Computed values

cubic RbNbF6 [Fm-3m] was studied in G0W0 with spin-orbit coupling, where its calculated energy band gap equals 10.69 eV.

Within DFT-r2SCAN, hexagonal Th3RuPt2Al3 [P-62m] is found to have a cell volume per atom of 20.9 A^3/atom.

Fr2PaOF5 [I4mm] was studied in DFT-HSE06, where its calculated minimum direct band gap equals 5.76 eV.

Within r2SCAN+U, tetragonal Rb4Fe5O10 [I-4] is found to have a site magnetic moment (max.) of 3.65 μB, a saturation magnetic polarisation Js of 0.00 T, an absolute spin polarisation at the Fermi level of 0.0 % and a FM stabilisation energy against the most favourable competing order of -198.3 meV per magnetic atom.

orthorhombic K2NaTiF6 [Immm] was studied in r2SCAN+U, where its cell volume per atom equals 14.6 A^3/atom.

In experiments on KCuF3 (polytype a, I4/mcm), the ordered moment is 0.48 μB (for Cu). Within DFT-r2SCAN, cubic perovskite KCuF3 is found to have a site magnetic moment (max.) of 0.77 μB, a saturation magnetic polarisation Js of 0.18 T and a FM stabilisation energy against the most favourable competing order of 21 meV per magnetic atom.

Within DFT-r2SCAN, monoclinic BiIrSe [P21/c] is found to have a net magnetization of 0.00 μB per atom.

monoclinic Bi2AlO2F5 [C2/m] was studied in DFT-r2SCAN, where its ΔHf equals -2.66 eV per atom.